Computed values

Within CCSD(T)//ωB97X-D3(BJ), the gas-phase dissociative electron attachment e⁻ + TaO(OMe)2 → TaO(OMe) + OCH3⁻ (remark: not checked against measurements) is found to have a 0 K thermochemical threshold energy of 3.42 eV. Within r2SCAN-D4//ωB97X-D3(BJ), dissociative ionization of gaseous LuH2 into LuH + H⁺ + 2 e⁻ by electron impact (remark: not checked against measurements) is found to have a 0 K thermochemical threshold energy of 16.19 eV. the ionizing collision of an electron with a free VH molecule yielding V + H⁺ + 2e was studied in B2GP-PLYP-D3(BJ)//ωB97X-D3(BJ) (remark: not checked against measurements; a ground state's spin is unsure), where its 0 K thermochemical threshold energy equals 15.86 eV. the gas-phase dissociative ionization e⁻ + SnMe2I → SnMeI + CH3⁺ + 2 e⁻ was studied in CCSD(T)//ωB97X-D3(BJ) (remark: not checked against measurements), where its 0 K thermochemical threshold energy equals 11.17 eV. Within CCSD(T)//ωB97X-D3(BJ), the gas-phase dissociative electron attachment e⁻ + TeCl(OiPr) → Te(OiPr) + Cl⁻ (remark: not checked against measurements) is found to have a 0 K thermochemical threshold energy of -0.80 eV. dissociative ionization of gas-phase ReO2H by electron impact to give ReO2⁺ + H + 2e⁻ was studied in r2SCAN-D4//ωB97X-D3(BJ) (remark: not checked against measurements; a ground state's spin is unsure), where its 0 K thermochemical threshold energy equals 12.46 eV. Within r2SCAN-D4//ωB97X-D3(BJ), the gas-phase dissociative electron attachment e⁻ + PCl2(NEt2) → PCl(NEt2) + Cl⁻ (remark: not checked against measurements) is found to have a 0 K thermochemical threshold energy of -0.13 eV. Within PBE0-D3(BJ)//ωB97X-D3(BJ), the gas-phase dissociative ionization e⁻ + PH2(NCO) → PH2 + NCO⁺ + 2 e⁻ (remark: not checked against measurements) is found to have a 0 K thermochemical threshold energy of 15.27 eV. Within B2GP-PLYP-D3(BJ)//ωB97X-D3(BJ), the gas-phase ion-pair formation e⁻ + SiMe(OH)3 → Si(OH)3⁺ + CH3⁻ + e⁻ (remark: not checked against measurements) is found to have a 0 K thermochemical threshold energy of 10.78 eV. Within CCSD(T)//ωB97X-D3(BJ), the gas-phase dissociative ionization e⁻ + RuCpMe → RuCp + CH3⁺ + 2 e⁻ (remark: not checked against measurements; some of this molecule's thresholds have a large triples correction) is found to have a 0 K thermochemical threshold energy of 12.87 eV. the gas-phase ion-pair formation e⁻ + SiCpCl2 → SiCl2⁻ + Cp⁺ + e⁻ was studied in r2SCAN-D4//ωB97X-D3(BJ) (remark: not checked against measurements), where its 0 K thermochemical threshold energy equals 8.25 eV. the gas-phase electron-impact dissociative ionization Hf(OH) + e⁻ → OH⁺ + Hf + 2e⁻ was studied in ωB97M-V//ωB97X-D3(BJ) (remark: not checked against measurements; an atom's spin-orbit lowering may be too small), where its 0 K thermochemical threshold energy equals 18.61 eV.